Formula	Space group	Method	Compression modulus [GPa]
ScInN<sub>2</sub> (scandium indium nitride)	#187	r²SCAN	161
NaCaHgBi	F-43m	r²SCAN+rVV10	34
MgNiP<sub>2</sub>O<sub>7</sub>	#1	r²SCAN+U	118
Pt<sub>3</sub>SnO<sub>8</sub> (platinum tin oxide)	#10	r²SCAN	126
WMnB2	Amm2	r²SCAN	277
Li<sub>2</sub>Ge<sub>2</sub>S<sub>5</sub>	#25	r²SCAN+D4	36
Li<sub>10</sub>Ca<sub>9</sub>La<sub>6</sub>Mg<sub>4</sub>Au<sub>16</sub>Te<sub>15</sub>	#123	r²SCAN	49
MgTc<sub>2</sub>B<sub>2</sub> (magnesium technetium boride)	#127	r²SCAN	254
BaSn5S6	P21	r²SCAN+rVV10	36
NaIn<sub>4</sub>Se<sub>5</sub> (sodium indium selenide)	#87	r²SCAN	55
Ti<sub>6</sub>Os<sub>5</sub>Zn intermetallic	#123	PBEsol	233
alpha-sodium trioxovanadate(V)	#15	r²SCAN+rVV10	37
LiPd<sub>2</sub>Be<sub>15</sub> intermetallic	#187	r²SCAN	126
ilmenite magnesium metastannate	-	r²SCAN	160
magnesium thioaluminate	#74	r²SCAN	38
Ti6Si2B	P-62m	r²SCAN	158
Li<sub>4</sub>MgZn<sub>12</sub>Ga<sub>12</sub> intermetallic	#217	r²SCAN	66
ThSn<sub>6</sub>Ru<sub>4</sub>Te<sub>6</sub> (thorium tin ruthenium telluride)	#148	PBEsol	91
LiCa<sub>4</sub>GaAs<sub>4</sub> (lithium calcium gallium arsenide)	#4	r²SCAN	46
LuBi3O6	R3	r²SCAN	67
Gd<sub>3</sub>Au<sub>5</sub>O<sub>12</sub> (gadolinium gold oxide)	#2	r²SCAN	125
KIr4O8	I4/m	PBEsol	123
Fr<sub>4</sub>SeCl<sub>2</sub>	#65	r²SCAN+rVV10	7
Ba6Sr4Mg2Ga2OsTa2W3O30	Immm	r²SCAN+U	161
LaCuW<sub>2</sub>O<sub>8</sub> (lanthanum copper tungsten oxide)	#2	r²SCAN	94
Li<sub>2</sub>MgAg intermetallic	#225	r²SCAN	36
YGaSi (yttrium gallium silicide)	#187	r²SCAN	92
zincblende beryllium polonide	-	r²SCAN+rVV10	52
Ca<sub>3</sub>NdO<sub>4</sub> (calcium neodymium oxide)	#221	r²SCAN	126
Mg<sub>2</sub>ZrS<sub>3</sub> (magnesium zirconium sulfide)	#164	r²SCAN+rVV10	99
CrSi2O5	Pnma	r²SCAN	12
Zn<sub>3</sub>Sn<sub>2</sub>P<sub>4</sub>Te	#22	r²SCAN+rVV10	71